First-principles data

LAK on r2SCAN geometries predicts that an O atom (bonded to 1 Ga and 2 Zn; 2.78 Å from the defect) at an O vacancy holding two H (charge 0; as two H on metals; the missing O was bonded to 2 Ga and 1 Zn; nearest metals Ga at 1.7 Å, Zn at 1.9 Å, Ga at 2.9 Å, Zn at 3.4 Å and Zn at 3.6 Å) in non-crystalline Ga-Zn oxide of metal composition Ga:Zn = 1:5 (remark: such values missed their lab check; a learned potential made the glass; includes a lasting rearrangement of the glass) has a quadrupole coupling C_Q of ¹⁷O of 3.55 MHz.
scalar-relativistic MP2 predicts that the isolated neutral Cl–Cu diatomic system (lowest-energy electronic solution found, vs. two non-interacting atoms) (remark: not checked against measurements) has an interaction energy (0.5 Å apart) of 949.2 eV, an interaction energy (0.6 Å apart) of 522.1 eV, an interaction energy (0.7 Å apart) of 284.7 eV, an interaction energy (0.8 Å apart) of 162.2 eV, an interaction energy (0.9 Å apart) of 96.70 eV and an interaction energy (1 Å apart) of 59.44 eV.